{"formula": "the reaction Ir(hfac)(CO)2(g) + 7/4 O2(g) → Ir(s) + CF3CHO(g) + 3/2 CF2O(g) + 3/2 CO2(g) + 2 CO(g)", "case": "hfac: hexafluoroacetylacetonate", "xc": "ωB97M-V with measured sublimation enthalpies", "remark": "this method missed its lab check", "reaction enthalpy at 298 K [eV]": -6.32}